Within DFT-r2SCAN, K₃Nb₃O₆(BO₃)₂ (P6̄2m) is found to have an average electron effective mass of 0.63 m₀. Within DFT-r2SCAN, Y₁₂InGa₆ (Im3̄) is found to have an electron population outside the atomic regions per formula unit of 1.10. PbMnI₄ (C2/m) was studied in r2SCAN+U+rVV10, where its effective hole mass along a direction tilted 12° from the c axis equals 0.48 m₀, its b-axis hole effective mass equals 1.3 m₀ and its valence-band hole effective mass at an angle of 12° to the reciprocal axis a* equals 1.5 m₀. Rb₃CeSc₂Se₆ (C2/m) was studied in r2SCAN+rVV10, where its average electron effective mass equals 0.86 m₀. RbTl₂In₃Br₆ (C2/m) was studied in r2SCAN+rVV10, where its b-axis hole effective mass equals 0.41 m₀, its effective mass of holes in the c direction equals 0.41 m₀ and its effective mass of holes normal to the (100) plane equals 12 m₀. Within DFT-r2SCAN, Ba₂Pt₄Ga₃Al (P4̄m2) is found to have a width of the hyperbolic region of 0.00 eV and a mean imaginary part of the interband dielectric function from 800 to 2500 nm of 41. Within DFT-r2SCAN, Ni₅Ga₆ (Immm) is found to have a G of 61.5 GPa, a Young modulus of 163 GPa, a lateral contraction ratio ν of 0.33, a crystal density of 8.51 g/cm^3, a bulk modulus under hydrostatic loading of 158 GPa and a universal anisotropy index (5G_V/GR + KV/KR − 6) of 1.1. Within DFT-r2SCAN, GaOsO₄ (I4₁md) is found to have a volume-normalised absorption cross-section of a small spherical particle in water over 400–700 nm of 13 μm²/μm³ and a volume-normalised absorption cross-section of a small spherical particle in water over 700–1350 nm of 2.7 μm²/μm³. Within r2SCAN+rVV10, Zn(C2NF3)2(AsF6)2 (P21/c) is found to have a shortest C–N distance of 1.14 Å, a shortest C–F distance of 1.32 Å, a shortest As–F distance of 1.71 Å and a shortest Zn–N distance of 1.98 Å. Within r2SCAN+rVV10, MgSb2F8 (C2/m) is found to have a splitting of the top two valence bands of 0.09 eV. Within DFT-r2SCAN, Rb₃NaW₂O₈ (P3̄m1) is found to have an in-plane electron effective mass m*ab of 0.59 m₀ and an electron effective mass along c of 0.77 m₀. TlYIn₂Cl₆ (P2₁/c) was studied in r2SCAN+rVV10, where its shortest Y–Cl distance equals 2.63 Å, its shortest In–Cl distance equals 3.00 Å and its shortest Tl–Cl distance equals 3.13 Å. Pt₅Cu₂In (Pbam) was studied in DFT-r2SCAN, where its shortest Pt–Cu distance equals 2.69 Å and its shortest Pt–In distance equals 2.74 Å. Ca₈AgN₄ (I4/m) was studied in DFT-r2SCAN, where its Ag 4d electron count per atom (filled states) equals 9.9, its mean energy of the filled silver 4d states measured from the Fermi level equals -4.34 eV, its N 2p electron count per atom (filled states) equals 4.9 and its mean energy of the filled nitrogen 2p states measured from the Fermi level equals -2.32 eV. Zr₄ZnC₃ (P6₃/mmc) was studied in DFT-r2SCAN, where its ε2 at 3 eV excluding the intraband (Drude) term equals 14 and its ε2 at 5 eV excluding the intraband (Drude) term equals 8.0. Na₃Sc₂NpS₆ (C2/m) was studied in DFT-r2SCAN, where its formation enthalpy equals -1.97 eV atom⁻¹. Within r2SCAN+U+rVV10 shifted to the HSE06 gap, CsFeH₃CP₂O₁₀ (P2₁/c) is found to have a refractive index at 14° from [001] at a wavelength of 589 nm of 1.62, a refractive index at 589 nm in a direction 14° from the a axis of 1.64 and an index of refraction along b at a wavelength of 589 nm of 1.70. Within DFT-r2SCAN, CaIr₂Sb₂ (P4/nmm) is found to have a volume per atom of 21.3 Å³ per atom. Within DFT-r2SCAN, CaV₂Ir₂ (I4/mmm) is found to have a N(EF) of 0.57 per eV per atom. Within DFT-HSE06, MgF₂·2H₂O (C2/m) is found to have a calculated Eg (direct) of 7.70 eV and a calculated Eg (with SOC) of 7.70 eV. BaAgZnF₇ (P2₁/c) was studied in DFT-r2SCAN, where its single-crystal elastic constant C46 equals -6.5 GPa. Within DFT-r2SCAN, Li5BiS4 (Immm) is found to have a r2SCAN band gap without spin-orbit coupling of 2.12 eV. Within DFT-r2SCAN, Ti₄Ni₂As₃ (Amm2) is found to have a Ti 3d electron count per atom (filled states) of 3.1, a mean energy of the filled titanium 3d states measured from the Fermi level of -2.00 eV, a Ni 3d electron count per atom (filled states) of 8.9, a mean energy of the filled nickel 3d states measured from the Fermi level of -2.31 eV, an As 4s electron count per atom (filled states) of 1.5 and a mean energy of the filled arsenic 4s states measured from the Fermi level of -12.51 eV. ScCu₂Zn₉ (I4₁/amd) was studied in DFT-r2SCAN, where its Bader volume averaged over Sc sites equals 13.3 Å^3, its Bader volume averaged over Cu sites equals 13.6 Å^3 and its Bader volume averaged over Zn sites equals 14.6 Å^3.